germanium-doped Hf0.25Zr0.75O2 in the polar Pca2_1 phase, Ge on 3.12% of cation sites, unstressed, disorder represented by a single Zr24Hf7GeO64 quasirandom cell
functional: r2SCAN+rVV10
effective coordination number of Ge: 5.6
mean bond length of Ge: 1.929 Å
effective coordination number of Zr: 6.7
mean bond length of Zr: 2.142 Å
effective coordination number of Hf: 6.7
mean bond length of Hf: 2.126 Å

antipolar Pbca-Hf0.5Zr0.5O2 with 6.25% of the host cations replaced by germanium, εxx = εyy = -1% referred to the polar phase's (111) plane, this phase's own lowest-energy orientation, one SQS realization, Hf15Zr15Ge2O64
functional: r2SCAN+rVV10
effective coordination number of Ge: 5.8
mean bond length of Ge: 1.945 Å
effective coordination number of Hf: 6.8
mean bond length of Hf: 2.130 Å
effective coordination number of Zr: 6.8
mean bond length of Zr: 2.143 Å